Computed values

[La(H3SiO4)(H2O)7]2+ = [La(H3SiO4)(OH)(H2O)6]+ + H+ (aqueous), ligand, in any protonation state: silicate by PBE0-D3(BJ)/SMD//B3LYP-D4 with 12 explicit outer waters (remark: the same calculation in ωB97M-V/SMD missed its lab check; the method's mean absolute error on like measurements is 2.2 log units) → pKa at 25 °C 7.1
GaF3(01-12) (6-fold coordinated site), reaction Ga* + 3 F* + 2 HBr(g) → Ga vacancy + GaFBr2(g) + 2 HF(g) at a top Ga atom (originally bonded to 6 F), 2.01 nm^2 surface supercell by RPBE//r2SCAN+rVV10 (remark: r2SCAN+rVV10 missed its lab check on which materials etch) → overall reaction energy per atom removed 1.01 eV
amorphous Al3O3N, reaction Al-O + HCl → Al-Cl + H-O of one molecule with one Al-O bond, at one 1.7 Å bond picked for a low product, with the attacked Al bonded to 4 O, and the leaving O to 2 Al at an angle of 166° to the bond by PBE0-D3(BJ) on r2SCAN+rVV10 geometries (remark: a learned potential made the glass) → calculated gap of the cell at Γ (before the molecule comes) 5.47 eV
an extra O atom in amorphous Ru50Zr50, mean over cells, without zero-point energy by r2SCAN (remark: not checked against measurements; a most stable site has a host atom moved to another place, and a lower one may have been missed; for H in metallic glasses such barriers are mostly above the measured ones; a learned potential made the glass) → activation energy of diffusion 2.11 eV
NH2 on GaN(0001) where there are three F to every four outermost Ga atoms, molecular adsorption, coverage 0.95 nm⁻² by ωB97M-V//r2SCAN+rVV10 (remark: not checked against measurements; the slab has an unscreened polarization field; a bond of the surface opens) → adsorption energy (negative if bound) -2.02 eV
fluorine substituting for oxygen in amorphous InGaZnO4, charge +1, as a fluoride ion, with F bonded to Ga at 1.87 Å, Zn at 2.18 Å, In at 2.29 Å by r2SCAN (remark: a learned potential made the glass) → highest harmonic wavenumber of the defect's atoms, with the host held 481 cm-1, Bader charge of that F -0.80 e
monoclinic zirconium oxide, scandium–germanium defect pair (Sc_Zr–Ge_Zr), charge 0, spin 1/2, about C1 symmetry, nucleus: Zr with 7 O at 2.08 to 2.22 Å, 3.17 Å from the atom with the most spin by PBEsol on HSE06 geometries (remark: a lower, rearranged state exists; the isotropic part is numerically unsure by about 3 MHz; the isotropic part lacks core polarization) → isotropic ⁹¹Zr hyperfine coupling a 4.83 MHz
thermal ALD of Ir on Ir(100) from Ir(C2H4)2(acac), then H2O, doses: 10 Pa for 2 s then 100 Pa for 10 s, with 5 s purges, acac: acetylacetonate by a mean-field microkinetic model on rev-vdW-DF2 (worse than guessing on published processes) (remark: this model missed its lab check; the precursor already loosens a ligand as it lands; the model has no sink for the precursor's carbon, so any that stays limits growth; rests on which adsorbates are assumed to crowd each other; the precursor may go on decomposing, so the real window may end far lower; the film may be impure) → lowest temperature of the ALD window (scanned from 50 to 400 °C) 175 °C
a bilayer of GaSe-type GaInSe2 (Se-In-Ga-Se from the bottom) on GaSe-type GaInSe2 (Se-Ga-In-Se from the bottom) in AbbA BccB stacking, sites lettered from the bottom, anions in capitals by HSE06-D3(BJ) on r2SCAN+rVV10 geometries (remark: not checked against measurements) → electrostatic potential step (vacuum above minus below) -5.4 mV
dangling bond of N3≡Ga• type near the SiO2 interface with both polar faces of GaN, 0.7 Å into the GaN from interface 1, the Ga face, (0001), of GaN against SiO2, total charge 0, reaction: Ga• + NH3 → Ga-NH2 + H by HISS + transition-state theory with a kT/h prefactor (remark: one path at one site in one model; the dangling bond's spin starts on another atom; the released atom ends up bonded, not free; only one step of a longer route, starting from an intermediate; not checked against measurements) → log10 of the zero-point-corrected forward rate per second (at 125 °C) -3.9, log10 of the zero-point-corrected forward rate per second (at 400 °C) 3.2, log10 of the zero-point-corrected reverse rate per second (at 125 °C) 9.1, log10 of the zero-point-corrected reverse rate per second (at 400 °C) 10.9
IrO2 (space group P42/mnm), Cl migration by the interstitial mechanism, at rest Cl takes a site of O and pushes that atom out by PBEsol on rescaled r2SCAN geometries (remark: not checked against measurements; an unconverged hop may be higher; a lower path may have been missed; reaching this path from the most stable site may cost more) → migration barrier for diffusion in three dimensions (without zero-point energy) 0.74 eV, migration barrier for diffusion in three dimensions (with zero-point energy from r2SCAN) 0.73 eV
zinc-blende SiGe (space group F-43m), Re on Si's site, an ordered alloy, charge +1, spin 1, about Td symmetry, nucleus: Re with 4 Ge at 2.46 Å, part of the defect and with the most spin by r2SCAN on HSE06 geometries (remark: transition-metal guests' couplings missed their lab check; the orbital term is left out, and may be large) → axial ¹⁸⁷Re hyperfine coupling b (A∥ = a + 2b) 0.00 MHz
m-hafnium dioxide, fluorine–niobium defect pair (F_i–Nb_Hf), ground-state structure at each charge state q by r2SCAN (remark: the supercell may bias an open shell's anisotropy; not checked against measurements) → slope of the formation energy with tensile biaxial strain in the (001) plane (charge +1, Fermi level at the valence band top) 50 meV/%, slope of the formation energy with tensile strain under uniaxial stress along [100] (charge +1, Fermi level at the valence band top) 82 meV/%
lone Sn ad-atom directly on AlN(10-10), with no layer in between by transition-state theory on HSE06//r2SCAN+rVV10 with r2SCAN+rVV10's prefactor (remark: the same calculation in r2SCAN+rVV10 missed its lab check on barriers; assumes that the spin changes freely along the path) → rate per path of hopping in the second easiest direction (25 °C) 1.2e-11 s⁻¹, rate per path of hopping in the second easiest direction (100 °C) 7.4e-07 s⁻¹, rate per path of hopping in the second easiest direction (250 °C) 0.21 s⁻¹, rate per path of hopping in the second easiest direction (400 °C) 220 s⁻¹
a-In–Ga–Zn–O with cation ratio In:Ga:Zn = 5:1:3, O atom (bonded to 1 Ga and 2 Zn; 1.67 Å from the defect) at interstitial H (charge -1; as a hydroxyl; nearest metals Zn at 2.3 Å, Zn at 2.4 Å, In at 2.5 Å, Zn at 2.7 Å and Ga at 2.8 Å) by HSE06 on r2SCAN geometries (remark: such values missed their lab check; a learned potential made the glass; the structure isn't a minimum in HSE06; it may ionize in a larger cell; metals trap two of the electrons, and in HSE06 such forms are almost never as stable as charge +1; includes a lasting rearrangement of the glass) → quadrupole coupling C_Q of ¹⁷O 3.83 MHz
In substituting for Ru in amorphous Ru37Ta37N26, arithmetic mean over sites by RPBE on r2SCAN geometries (remark: not checked against measurements; a learned potential made the glass; only 1 site gave a value; sites were chosen for an easy hop of the host's atom) → binding energy to a neighbouring Ru vacancy (positive if they attract) -0.30 eV
SiH4 on EtCp-precovered (1.9 nm⁻²) Co/Si-terminated CoSi(100), cell cross-section 1.56 nm^2 by optB88-vdW//rev-vdW-DF2 (remark: the same calculation in rev-vdW-DF2 missed its lab check on clean surfaces; it may split as it lands) → adsorption energy (negative if bound) -1.20 eV
C (carbon) (space group Fd-3m), zirconium substitutional (Zr_C), total magnetic moment 0 μB for q = 0 and 1 μB for q = -1 by DD-r2SCAN (remark: such values missed their lab check) → relaxation energy (charge 0, from the geometry of charge -1) 0.12 eV, Huang Rhys factor (charge 0, from the geometry of charge -1) 4.4, effective phonon energy (charge 0, along the 0/-1 configuration coordinate) 27 meV, relaxation energy (charge -1, from the geometry of charge 0) 0.63 eV, Huang Rhys factor (charge -1, from the geometry of charge 0) 27, effective phonon energy (charge -1, along the 0/-1 configuration coordinate) 23 meV
a-In–Ga–Zn–O with cation ratio In:Ga:Zn = 3:2:1, O atom (bonded to 3 In and 1 Zn; 2.66 Å from the defect) at an O vacancy holding one H (charge +1; as H on metal; the missing O was bonded to 1 Ga and 3 Zn; nearest metals Ga at 1.8 Å, Zn at 2.1 Å, Zn at 2.4 Å, Zn at 2.5 Å and In at 3.2 Å) by HSE06 on r2SCAN geometries (remark: such values missed their lab check; a learned potential made the glass) → quadrupole coupling C_Q of ¹⁷O -3.10 MHz
reaction Ru(chd)(CO)3* → Ru(chd)(CO)2* + CO* on Ru(0001) precovered with 7.5 CO per nm², 1.59 nm² cell, chd: 1,3-cyclohexadiene by harmonic transition-state theory on r2SCAN+rVV10//rev-vdW-DF2 (remark: the same calculation in rev-vdW-DF2 missed its lab check on clean surfaces' barriers; may be too fast, as any rise to the separated fragments isn't counted) → log10 of the forward rate constant in s⁻¹ (200 °C) 10.0, log10 of the forward rate constant in s⁻¹ (300 °C) 10.7, log10 of the forward rate constant in s⁻¹ (400 °C) 11.1, log10 of the reaction probability per collision from the gas (300 °C, if the layer doesn't block it) 0.0
a-Al2O3-coated a-SiO2, interstitial H (charge +1; 2.3 Å into the amorphous SiO2 from the interface; nearest its centre are H at 0.0 Å, O at 1.0 Å and O at 2.0 Å) in a stack by PBEsol on HSE06 geometries (remark: atoms' shifts narrowly missed their lab check; one small model of the interface; includes a wider rearrangement of the stack) → initial-state O 1s binding-energy shift caused by the defect (one atom 2.8 Å from the defect's centre, the lower in value of 2 sorts there) 0.39 eV, initial-state O 1s binding-energy shift caused by the defect (one atom 2.8 Å from the defect's centre, the higher in value of 2 sorts there) 0.57 eV, initial-state O 1s binding-energy shift caused by the defect (one atom 2.9 Å from the defect's centre, the lower in value of 2 sorts there) 0.42 eV, initial-state O 1s binding-energy shift caused by the defect (one atom 2.9 Å from the defect's centre, the higher in value of 2 sorts there) 0.70 eV, initial-state Si 2p binding-energy shift caused by the defect (one atom 3.0 Å from the defect's centre) 0.81 eV, initial-state O 1s binding-energy shift caused by the defect (one atom 3.2 Å from the defect's centre) 0.52 eV
α-Al2O3(0001), clean to start with, with oxygen replaced by 2 chlorine atoms at 2.9 per nm², recoil ejection of AlCl from the surface, kick along the outward normal to the group fragment of 1 Al and 1 Cl as a whole, which has 2 Al-O and 2 Al-Cl bonds to the surface and whose Al lies 1.64 Å below the highest atom, 1.37 nm² cell at 0 K, one trajectory after a recoil of 9.496 eV, the departing fragment being the kicked atoms with any ligands that hung on them, less any that have broken away by r2SCAN molecular dynamics (remark: may be off, as the trajectory didn't conserve energy well) → kinetic energy of the departing fragment along the normal (at 104.2 fs) 1.67 eV, kinetic energy of the departing fragment along the normal (at 127.23 fs) 1.89 eV, kinetic energy of the departing fragment along the normal (at 149.17 fs) 0.87 eV
[Zn(H2O)6]²⁺ + C5H7NO4²⁻ = [Zn(C5H7NO4)(H2O)4] + 2 H2O (aqueous), ligand, in any protonation state: L-glutamate by r2SCAN-D4/SMD//B3LYP-D4 with 12 explicit outer waters (remark: the same calculation in ωB97M-V/SMD missed its lab check; the method's mean absolute error on like measurements is 2.9 log units) → log10 of the binding constant at 25 °C 9.1
gaseous Co(NO), name: nitrosylcobalt by binary-encounter-Bethe (BEB) theory on G0W0 levels//ωB97X-D3(BJ) (remark: not checked against measurements; a ground state's spin is unsure; spin-contaminated; lacks the spin-orbit correction) → electron-impact ionization rate coefficient (Maxwellian electrons, kT = 2 eV) 4.8e-16 m³/s, electron-impact ionization rate coefficient (Maxwellian electrons, kT = 3 eV) 2.7e-15 m³/s, electron-impact ionization rate coefficient (Maxwellian electrons, kT = 5 eV) 1.3e-14 m³/s, electron-impact ionization rate coefficient (Maxwellian electrons, kT = 10 eV) 5.7e-14 m³/s
perovskite BaTiO3 with 1 Sr for Ba and 1 Zr for Ti in 8 formula units, one quasi-random cell, stress-free, space group R3m, pseudocubic axes a ≤ b ≤ c by LDA (remark: not checked against measurements) → lattice constant a 3.968 Å, lattice constant b 3.968 Å, lattice constant c 3.968 Å, volume per formula unit 62.47 Å³, mean bond angle at the anions that join octahedra 173.9 degrees, largest deviation of a cell angle from 90° 0.1 degrees
aqueous-phase scission of the aluminum–phosphorus bond in Al(OH)2(H2O)-PH2 (a molecular model for AlP) by HBr, 3 more waters included explicitly, 1 mol dm⁻³ etchant with its components already associated, metal first takes up the new ligand by PBE0-D3(BJ)/SMD//B3LYP-D4 (remark: this method missed its lab check; in ωB97M-V/SMD it lies below a neighboring minimum, so is no barrier from that side; includes the metal's uptake of water; the metal may hold too few waters) → Gibbs energy of the third transition state relative to the separated reactants (Al-P breaks, 25 °C) -52.2 kJ/mol
F at the Se site of monolayer GeSe in its puckered, phosphorene-type phase (free-standing) by dielectric-dependent range-separated hybrid r2SCAN → highest stable charge 1 e, lowest stable charge -1 e
amorphous In-Ga-O with In:Ga = 1:2, In atom (bonded to 6 O; 3.98 Å from the defect) at interstitial H (charge +1; as a hydroxyl; nearest metals Ga at 2.5 Å, In at 2.6 Å, Ga at 2.7 Å, Ga at 2.8 Å and In at 3.2 Å) by r2SCAN (remark: not checked against measurements; a learned potential made the glass; without the cell's charged background, about 0.2 eV higher per unit of positive charge; with the core hole its sign may differ) → initial-state In 1s binding-energy shift (relative to its element's mean in the defect-free film) 0.49 eV, initial-state In 1s binding-energy shift (relative to the same atom without the defect) 0.13 eV
cubic yttrium(III) oxide, copper replacing yttrium (Cu_Y), yttrium site having 6 oxygen neighbours, mean distance 2.28 Å, excess of spin-up over spin-down worth 1 μB at charge -1 and 0 μB at charge -2 by HISS (remark: it has rearranged away from the named sites; the host also self-traps holes; such barriers missed their lab check, and real ones can be far lower) → Marcus capture barrier (hole capture at charge -2) 0.86 eV
β-gallia (space group C2/m), carbon replacing oxygen (C_O), charge -1, spin 1/2, on the O site with 3 Ga at a mean 1.87 Å, about Cs symmetry, nucleus: Ga with 6 O at 1.94 to 2.12 Å, 3.43 Å from the atom with the most spin by PBEsol on HSE06 geometries (remark: the isotropic part lacks core polarization) → isotropic ⁶⁹Ga hyperfine coupling a -5.64 MHz, axial ⁶⁹Ga hyperfine coupling b (A∥ = a + 2b) 0.38 MHz
aqueous Si-Ge scission with HF2⁻ as the etching species (Si(GeH3)(OH)F-GeH3 cluster for SiGe), with 3 extra explicit water molecules and 1 M etchant, via an associative route by ωB97M-V/SMD//B3LYP-D4 (remark: this method missed its lab check) → electronic energy of the reactant complex relative to the separated reactants -40.5 kJ/mol, electronic energy of the first transition state relative to the separated reactants (Si-F forms) -40.1 kJ/mol, electronic energy of the first intermediate relative to the separated reactants (adduct) -58.7 kJ/mol, electronic energy of the second intermediate relative to the separated reactants (with the bond broken and a new group on the center) -38.8 kJ/mol, electronic energy of the third transition state relative to the separated reactants (H transfer) -19.7 kJ/mol, electronic energy of the product complex relative to the separated reactants -175.9 kJ/mol
amorphous Ga-Zn-O with Ga:Zn = 1:5, O atom (bonded to 4 Zn; 3.09 Å from the defect) at interstitial H (charge +1; as a hydroxyl; nearest metals Zn at 2.4 Å, Zn at 2.5 Å, Zn at 2.5 Å, Zn at 2.6 Å and Zn at 2.6 Å) by r2SCAN (remark: not checked against measurements; a learned potential made the glass; without the cell's charged background, about 0.2 eV higher per unit of positive charge; with the core hole its sign may differ) → initial-state O 1s binding-energy shift (relative to its element's mean in the defect-free film) -0.36 eV, initial-state O 1s binding-energy shift (relative to the same atom without the defect) 0.08 eV